DFT results

DFT-PBEsol predicts that Ru6CoNi3 (space group P4mm) has a formation energy from the elements of 0.16 eV/atom. PET-OMat-S (machine-learned potential) gives MgNbRuAl (space group F-43m) (remark: without LO-TO splitting) a top zone-centre optical mode of 350 cm⁻¹. DFT-PBEsol predicts that Sr8SnPbO12 (space group R-3) has a calculated band gap of 2.44 eV. DFT (r2SCAN) predicts that MgZn3O4 (space group Cm) has a hole effective mass (harmonic mean over directions) of 0.820 m_0.